PBEsol ΔSCF on HSE06 geometries predicts that an O atom (bonded to 3 Al at 1.80 to 1.95 Å; 4.8 Å from the defect's centre; 4.0 Å into the amorphous Al2O3 from the interface at the C face (000-1) of 4H-SiC) at an O vacancy (charge -1; spin moment 1 μB; 1.8 Å into the amorphous Al2O3 from the interface at the C face (000-1) of 4H-SiC) in a stack of Al2O3/4H-SiC(0001) stack (remark: atoms' shifts narrowly missed their lab check; one small model of the interface; the mean of any spin-split line) has a ΔBE(O 1s) vs. the interior mean of defect-free amorphous Al2O3 of -0.27 eV.

r2SCAN ΔSCF gives an O atom (of a hydroxyl; neighbours In at 2.25 Å (which has 6 O), In at 2.27 Å (6 O), In at 2.28 Å (6 O); H at 0.983 Å; 0.98 Å from the defect) at interstitial H (charge +1; as a hydroxyl; nearest metals In at 2.8 Å, In at 2.9 Å, In at 2.9 Å, In at 3.0 Å and In at 3.0 Å) in amorphous indium gallium zinc oxide with an atomic ratio of In:Ga:Zn = 10:1:1 (remark: a learned potential made the glass; includes a lasting rearrangement of the glass; without the cell's charged background, about 0.2 eV higher per unit of positive charge) an O 1s XPS binding energy shift vs. the mean over O atoms in the defect-free film of 1.23 eV.

PBEsol ΔSCF on HSE06 geometries predicts that an O atom (bonded to 1 Ga at 1.84 Å and 2 In at 2.11 to 2.26 Å; 1.5 Å from the defect's centre; 5.0 Å into the amorphous InGaZnO4 from the interface) at interstitial H (charge +1; 4.0 Å into the amorphous InGaZnO4 from the interface) in a stack of non-crystalline HfO2 layer over a non-crystalline InGaZnO4 underlayer (remark: atoms' shifts narrowly missed their lab check; one small model of the interface) has a XPS binding-energy shift of O 1s from the same atom's defect-free value of 0.54 eV, an O 1s chemical shift due to initial-state effects, relative to the same atom in the defect-free system of 0.53 eV and a contribution of final-state screening to the oxygen 1s XPS shift compared with the same atom without the defect of 0.01 eV.

LAK ΔSCF on r2SCAN geometries gives an O atom (neighbours Ga at 1.89 Å (which has 4 O), Zn at 2.01 Å (4 O), Zn at 2.15 Å (3 O), In at 2.21 Å (6 O); 2.66 Å from the defect) at interstitial H (charge -1; as H on metal; nearest metals Zn at 1.6 Å, Zn at 1.7 Å, In at 3.1 Å, In at 3.4 Å and Zn at 3.4 Å) in amorphous indium gallium zinc oxide with an atomic ratio of In:Ga:Zn = 5:1:6 (remark: not checked against measurements; a learned potential made the glass; usually not the lowest form at this charge; includes a lasting rearrangement of the glass; without the cell's charged background, about 0.2 eV higher per unit of positive charge) an O 1s XPS binding energy shift vs. the mean over O atoms in the defect-free film of 0.58 eV.

LAK ΔSCF on r2SCAN geometries gives an O atom (neighbours In at 2.08 Å (which has 6 O), In at 2.09 Å (6 O), In at 2.14 Å (6 O)) in amorphous indium gallium zinc oxide with an atomic ratio of In:Ga:Zn = 2:3:1 (no defects, quench #7) (remark: not checked against measurements; a learned potential made the glass) an O 1s XPS binding energy shift vs. the mean over O atoms in the defect-free film of -0.60 eV.

r2SCAN ΔSCF gives an O atom (neighbours Zn at 1.97 Å (which has 4 O), Zn at 2.08 Å (5 O), In at 2.17 Å (6 O), Zn at 2.37 Å (4 O); 2.57 Å from the defect) at interstitial H (charge -1; as H on metal; nearest metals Zn at 1.6 Å, In at 1.8 Å, Zn at 2.3 Å, Zn at 3.3 Å and In at 3.4 Å) in amorphous In-Zn-O with In:Zn = 1:2 (remark: not checked against measurements; a learned potential made the glass; usually not the lowest form at this charge; without the cell's charged background, about 0.2 eV higher per unit of positive charge) an O 1s XPS binding energy shift vs. the mean over O atoms in the defect-free film of -0.66 eV.

r2SCAN ΔSCF gives C on O's site next to interstitial Li in α-quartz SiO2 (P3221) (charge -1, atom: O with 1 Si at 1.55 Å and 1 Li at 1.76 Å, 1.8 Å from the defect) (remark: such values missed their lab check) an O 1s core-electron binding energy shift (ΔCEBE) relative to the pristine lattice of -3.94 eV, an O 1s initial-state CLS vs. defect-free bulk of -3.59 eV and a final-state relaxation contribution to the O 1s BE shift from the perfect-lattice value of -0.35 eV.

r2SCAN ΔSCF gives an O atom (neighbours Ga at 1.84 Å (which has 4 O), Zn at 2.13 Å (4 O), In at 2.24 Å (5 O), In at 2.57 Å (6 O); 2.79 Å from the defect) at an O vacancy holding one H (charge +1; as H on metal; the missing O was bonded to 1 Ga and 3 Zn; nearest metals Zn at 1.8 Å, Zn at 2.0 Å, Zn at 2.3 Å, Ga at 2.9 Å and Zn at 3.4 Å) in amorphous In-Ga-Zn oxide (In:Ga:Zn = 2:1:3) (remark: not checked against measurements; a learned potential made the glass; without the cell's charged background, about 0.2 eV higher per unit of positive charge) an O 1s XPS binding energy shift vs. the mean over O atoms in the defect-free film of 0.22 eV.

r2SCAN ΔSCF gives an O atom (neighbours Ga at 1.92 Å (which has 3 O), In at 2.19 Å (6 O), In at 2.21 Å (5 O), In at 2.42 Å (6 O); 2.7 Å from the defect) at an O vacancy (charge 0; the missing O was bonded to 2 In and 2 Ga; nearest metals Ga at 1.6 Å, Ga at 1.7 Å, In at 2.6 Å, In at 2.8 Å and Ga at 3.4 Å) in amorphous In-Ga-O with In:Ga = 2:1 (remark: not checked against measurements; a learned potential made the glass; includes a lasting rearrangement of the glass) an O 1s XPS binding energy shift vs. the mean over O atoms in the defect-free film of 0.55 eV.

r2SCAN ΔSCF gives an O atom (neighbours Ga at 1.89 Å (which has 4 O), In at 2.25 Å (5 O), In at 2.35 Å (6 O), In at 2.36 Å (5 O); 2.48 Å from the defect) at an O vacancy holding one H (charge +1; as H on metal; the missing O was bonded to 4 In; nearest metals In at 2.0 Å, In at 2.2 Å, In at 2.2 Å, In at 2.3 Å and Ga at 3.3 Å) in amorphous indium gallium zinc oxide with an atomic ratio of In:Ga:Zn = 3:2:1 (remark: not checked against measurements; a learned potential made the glass; without the cell's charged background, about 0.2 eV higher per unit of positive charge) an O 1s XPS binding energy shift vs. the mean over O atoms in the defect-free film of -0.11 eV.

HSE06 ΔSCF on r2SCAN geometries gives an O atom (neighbours Zn at 1.88 Å (which has 4 O), In at 2.05 Å (5 O), In at 2.09 Å (6 O); 3.1 Å from the defect) at interstitial H (charge -1; as H on metal; nearest metals In at 1.8 Å, In at 2.0 Å, Zn at 2.5 Å, Zn at 2.7 Å and In at 2.9 Å) in amorphous In-Ga-Zn oxide (In:Ga:Zn = 5:1:3) (remark: not checked against measurements; a learned potential made the glass; usually not the lowest form at this charge; without the cell's charged background, about 0.2 eV higher per unit of positive charge) an O 1s XPS binding energy shift vs. the mean over O atoms in the defect-free film of -0.36 eV.

PBEsol ΔSCF on r2SCAN+rVV10 geometries predicts that an O atom (bonded to C, and to Ti of the surface; accepting an H bond from O) of intact adsorbed acetylacetone (enol) on hydroxylated (001) face of anatase-phase TiO2 bearing 4.7 terminal OH groups per square nanometer (surface concentration Γ = 0.78 nm⁻²) (remark: not checked against measurements; the real surface's full reconstruction is left out) has an O 1s XPS chemical shift from O bound to C in gas-phase acetylacetone (Hacac) of 0.28 eV.

HSE06 ΔSCF on r2SCAN+rVV10 geometries gives a surface O atom (bonded to H and 2 La, and to C of the adsorbate; 0.3 Å above the adsorbate-free surface's top heavy atom) beside intact adsorbed acetic acid on hydroxylated (0001) slab of hexagonal La2O3 (OH coverage: 10.0 nm⁻²) (surface concentration Γ = 0.83 nm⁻²) (remark: its lab check passed, but had no case like this; one of several forms of this termination; the surface is metastable, as it has a lower form; the substrate's O line converged slowly; at best metastable, as a reacted form is lower; a bond of the surface opens; a little less sure, as it converged slowly) an O 1s BE shift from the substrate signal of 4.10 eV.

HSE06 ΔSCF gives an O atom (bonded to 3 Hf at 2.05 to 2.12 Å; 0.3 Å from the defect's centre; 3.1 Å into the monoclinic HfO2 from the interface) at an O vacancy (charge +2; 3.4 Å into the monoclinic HfO2 from the interface) in a stack of (001)-oriented monoclinic HfO2 on amorphous SiO2 (remark: atoms' shifts narrowly missed their lab check; one small model of the interface; atoms move off their sites; the defect has rebonded away from its first site) a XPS binding-energy shift of O 1s from the same atom's defect-free value of 1.41 eV.

HSE06 ΔSCF gives an O atom (bonded to 2 Ga at 1.89 Å and 1 In at 2.15 Å; 4.5 Å from the defect's centre; 1.1 Å into the amorphous In3GaZn2O8 from the interface) at an O vacancy (charge +2; 1.1 Å into the amorphous In3GaZn2O8 from the interface) in a stack of amorphous Al2O3 on amorphous In3GaZn2O8 (remark: atoms' shifts narrowly missed their lab check; one small model of the interface; includes a wider rearrangement of the stack; not converged with the cell's size) a ΔBE(O 1s) vs. the interior mean of defect-free amorphous In3GaZn2O8 of 1.06 eV.

HSE06 ΔSCF on r2SCAN geometries gives Hf on Al's site next to Zr on Al's site in alpha-Al2O3 (R-3c) (charge -2, atom: O with 2 Al at 1.73 to 1.78 Å, 1 Hf at 2.11 Å and 1 Zr at 2.13 Å, 2.1 Å from the defect) (remark: such values missed their lab check) an O 1s core-electron binding energy shift (ΔCEBE) relative to the pristine lattice of -1.82 eV.

LAK ΔSCF on r2SCAN geometries predicts that an O atom (neighbours In at 2.04 Å (which has 5 O), In at 2.16 Å (5 O), In at 2.17 Å (5 O)) in amorphous In-Zn-O with In:Zn = 2:1 (no defects, quench #7) (remark: not checked against measurements; a learned potential made the glass) has an O 1s XPS binding energy shift vs. the mean over O atoms in the defect-free film of -0.10 eV.

LAK ΔSCF on r2SCAN geometries predicts that a hydroxyl's O at interstitial H (charge -1; with two electrons trapped on metals) in amorphous In-Zn-O with In:Zn = 1:3 (remark: a learned potential made the glass; without the cell's charged background, about 0.2 eV higher per unit of positive charge; most sites may ionize in a larger cell; most sites include a lasting rearrangement of the glass; most sites are probably less stable than at charge +1) has an O 1s core-level shift (CLS) averaged over 29 sites and referenced to the mean O binding energy in the defect-free film of 1.13 eV, an O 1s core-level binding energy shift relative to the O average in the defect-free film (minimum over 29 sites) of 0.25 eV, an O 1s core-level binding energy shift relative to the O average in the defect-free film (maximum over 29 sites) of 1.89 eV, an average O 1s binding energy of the 3 sites bonded to 2 In and 1 Zn minus the average for O in the defect-free film of 1.08 eV, an average O 1s binding energy of the 14 sites bonded to 1 In and 2 Zn minus the average for O in the defect-free film of 1.14 eV and a mean shift in O 1s core-electron binding energy (ΔCEBE) across the 7 sites whose first coordination shell is 3 Zn, measured from the O average in the defect-free film of 1.10 eV.

r2SCAN ΔSCF predicts that a defect pair of Zr at the Y position and Si at the Y position (Zr(Y)–Si(Y)) in C-type yttria (charge -2, on the Y site with 6 O at 2.25 to 2.33 Å and the Y site with 6 O at 2.28 Å, atom: O with 1 Zr at 1.95 Å and 2 Y at 2.19 to 2.35 Å, 2.0 Å from the defect) (remark: such values missed their lab check) has an O 1s core-electron binding energy shift (ΔCEBE) relative to the pristine lattice of -1.12 eV, an O 1s initial-state CLS vs. defect-free bulk of -0.92 eV and a final-state relaxation contribution to the O 1s BE shift from the perfect-lattice value of -0.20 eV.

r2SCAN ΔSCF on HSE06 geometries predicts that an O atom (bonded to 2 Si at 1.60 to 1.68 Å with an angle of 146°; 2.5 Å from the defect's centre; at the Si/SiO2 interface at the channel's upper face) at interstitial H (charge +1; 0.9 Å into the Si from the Si/SiO2 interface at the channel's upper face) in a stack of HfO2 on Si(001) with an interfacial SiO2 layer (remark: atoms' shifts narrowly missed their lab check; one small model of the interface) has an EB(O 1s) − mean EB(O 1s, interior of defect-free a-SiO2 on the upper channel face) of -0.05 eV.

r2SCAN ΔSCF gives an O atom (bonded to 1 Si at 1.68 Å and 2 Hf at 2.06 to 2.17 Å; bonded to the added Si; 3.9 Å into the monoclinic HfO2(010) from the electrode's outer plane) at Si on Hf's site (3.2 Å into the monoclinic HfO2(010) from the electrode's outer plane) in a stack of m-HfO2(010) sandwiched by Pt(111) electrodes (remark: atoms' shifts narrowly missed their lab check; one small model of the interface; atoms move off their sites; the shift's zero is unsure by a few tenths of an eV) an O 1s core-level shift relative to the mean binding energy 3 to 5.5 Å from the metal in defect-free monoclinic HfO2(010) of 0.64 eV.

PBEsol ΔSCF on r2SCAN+rVV10 geometries predicts that an O atom (in CO; bonded to C) of the adsorbed product of the step CCTBA → CO* + C11H10Co2O5* (CCTBA dissociates at its Co-C bond) on bare Ir(111) surface (surface concentration Γ = 0.98 nm⁻²) (remark: not checked against measurements; the product may have lower forms) has a ΔEB(O 1s) + Φ(adsorbate-free surface), relative to gaseous Co2(CO)6(HC≡CtBu), O bonded to C of -3.70 eV.

HSE06 ΔSCF on r2SCAN geometries predicts that N on O's site next to N on O's site in α-quartz GeO2 (P3121) (charge 0, atom: O with 2 Ge at 1.77 Å, 2.4 Å from the defect) (remark: such values missed their lab check) has an O 1s core-electron binding energy shift (ΔCEBE) relative to the pristine lattice of 0.15 eV.

HSE06 ΔSCF predicts that an O atom (bonded to 3 Hf at 2.00 to 2.10 Å; 2.3 Å from the defect's centre; 3.2 Å into the amorphous HfO2 from the interface) at an O vacancy (charge +2; 5.5 Å into the amorphous HfO2 from the interface) in a stack of amorphous HfO2 on amorphous In3GaZn2O8 (remark: atoms' shifts narrowly missed their lab check; one small model of the interface; includes a wider rearrangement of the stack; atoms move off their sites; not converged with the cell's size) has a XPS binding-energy shift of O 1s from the same atom's defect-free value of 0.45 eV.